{"formula": "an antiparallel bilayer of HfS2 in AbC CbA stacking", "case": "under a vertical pressure of 4 GPa, sites lettered from the bottom, anions in capitals", "xc": "optB86b-vdW", "remark": "not checked against measurements; sensitive to the choice of valence shells", "energy (enthalpy) relative to AbC AcB stacking [meV per unit cell]": 183.09, "interlayer spacing between the facing atomic planes [Å]": 3.100}